DFT results

With harmonic transition-state theory on optB88-vdW//rev-vdW-DF2, we obtain for the reaction MoCp2* → Mo(cyclo[CCHCHCHCH])(Cp)* + H* on Mo(110) (remark: the same calculation in rev-vdW-DF2 missed its lab check on barriers) a log10(k_f/s⁻¹) at 200 °C of 4.9, a log10(k_f/s⁻¹) at 300 °C of 6.4, a log10(k_f/s⁻¹) at 400 °C of 7.4 and a log10 of the reverse rate coefficient in s⁻¹ per surface site at 300 °C, for unit coverages of the reacting species of -0.3.
Calculations on CH2C(CH2)CO* → CH2CCH2* + CO* on Ru(0001) with harmonic transition-state theory on optB88-vdW//rev-vdW-DF2 (remark: the same calculation in rev-vdW-DF2 missed its lab check on barriers) yield a log10(k_f/s⁻¹) at 200 °C of 9.8, a log10(k_f/s⁻¹) at 300 °C of 10.5, a log10(k_f/s⁻¹) at 400 °C of 11.0 and a log10 of the reverse rate coefficient in s⁻¹ per surface site at 300 °C, for unit coverages of the reacting species of 3.8.